{"compound": "TmAlS3", "space_group": "Ama2, #40", "method": "HSE06+D3", "remark": "4f moments left out", "total magnetic moment per atom [μB per atom]": 0.00}
{"compound": "ScTeSe4", "space_group": "C2/m", "method": "optB86b-vdW", "total magnetic moment per atom [μB per atom]": 0.00}
{"compound": "spinel Co3Se4", "space_group": "Fd-3m, #227", "method": "r²SCAN", "remark": "the magnetic order is undecided", "total magnetic moment per atom [μB per atom]": 0.00}
{"compound": "LiPdCdIn", "space_group": "F-43m, #216", "method": "r²SCAN", "total magnetic moment per atom [μB per atom]": 0.00}
{"compound": "Ag2PbO2", "space_group": "C2/c, #15", "method": "HSE", "total magnetic moment per atom [μB per atom]": 0.00}
{"compound": "PbCu2TeSe2", "space_group": "Imm2, #44", "method": "r²SCAN", "total magnetic moment per atom [μB per atom]": 0.00}
{"compound": "langasite-type Ca3Ga3TaSi2O14", "method": "HSE", "total magnetic moment per atom [μB per atom]": 0.00}
{"compound": "Ti2CN", "space_group": "P4/mmm, #123", "method": "r²SCAN", "total magnetic moment per atom [μB per atom]": 0.00}